First-principles data

anatase TiO2 [I41/amd], vanadium (V, which isn't a vacancy) on Ti's site, net spin 0 μB at charge +1 and 1 μB at charge 0; DD-r²SCAN (remark: the carrier changes its orbital on the way; the host also self-traps holes; such barriers missed their lab check, and real ones can be far lower); ΔE<sub>b</sub> for hole capture, q = 0 (classical, from potential energy curves along the configuration coordinate): 0.76 eV; E<sub>b</sub> (Marcus), hole capture, q = 0: 0.34 eV
4H-SiC [P63mc], Si on C's site next to interstitial H, on the quasi-cubic site of C, net spin 0 μB at charge +1 and 1 μB at charge 0, in a metastable form at charge 0; DD-r²SCAN (remark: one charge is never the lowest (negative U); such barriers missed their lab check, and real ones can be far lower); height of the crossing point above the initial-state minimum in the configuration coordinate diagram, electron capture at q = +1: 0.28 eV; Marcus barrier for electron capture in charge state +1: 0.09 eV; ΔE<sub>b</sub> for hole capture, q = 0 (classical, from potential energy curves along the configuration coordinate): 0.92 eV; E<sub>b</sub> (Marcus), hole capture, q = 0: 1.04 eV